DFT results

When the (100) surface of SnNiRhLaSb (space group P4/nmm, No. 129) (thickness t = 4.4 Å) is calculated with r2SCAN, the work function is 3.95 eV.
When silver on the magnesium site (AgMg) (site 2 of 2) in ordered Mg0.4Zn0.6S0.2Se0.8 (space group R3m, No. 160) (substituted fraction x = 1/8) is calculated with SevenNet-l3i5 (machine-learned potential), the substitution energy is 2.79 eV.
When the (110) surface of In2Ir (space group Fm-3m, No. 225) (thickness t = 4.5 Å) is calculated with r2SCAN, the work function is 4.28 eV.
We ran HSE06 on a neutral Sc vacancy (12-fold site) in Sc5Pd2Au (space group I4/mcm) (32-atom cell) and found that its density of states within about 0.4 eV of the Fermi level is 0.757 states/eV per atom.
We ran LDA on the (101) surface of tetragonal silver cadmium iodide (space group I-42m, No. 121) (thickness t = 5.7 Å) (remark: doubtful: it includes the strain energy of another functional's geometry) and found that its surface energy is 0.15 J/m2.
When mercury on the sodium site (HgNa) in AgNa2P (space group Cmcm, No. 63) (substituted fraction x = 1/16) is calculated with HSE06 (remark: doubtful: it includes the strain energy of another functional's geometry), the substitution energy is 1.51 eV.
We ran HSEsol on the (110) surface of Ni2Ti3 (space group P4/mmm, No. 123) (thickness t = 8.4 Å) and found that its calculated band gap is 0.00 eV.
When a neutral nitrogen vacancy (VN) in KC2N2I (space group C2/m, No. 12) (24-atom host supercell) is calculated with r2SCAN, the calculated widest gap near the Fermi level is 1.416 eV and the calculated gap between filled and empty levels is 0.731 eV.
We ran r2SCAN on nickel on the ruthenium site (NiRu) in Ga3Ru2Mg3 (space group P-62m, No. 189) (substituted fraction x = 1/6) and found that its substitution energy is 0.16 eV.
When CoMn4Ti5 (space group P4/mmm, No. 123) is calculated with r2SCAN+rVV10 (remark: doubtful), the density of states within about 0.4 eV of the Fermi level is 0.770 states/eV per atom, the spin polarisation near the Fermi level is -55.48 % and the largest spin moment on one atom is 2.044 μB.
We ran PBEsol on Sn substituting for Ge in Hf3Ta2Ge3 (space group P63/mcm) (1 in 12) and found that its density of states within about 0.4 eV of the Fermi level is 0.548 states/eV per atom.
We ran r2SCAN on Pt2CoNi3Cu6 (space group Cm) and found that its magnetic moment is 0.28 μB/atom.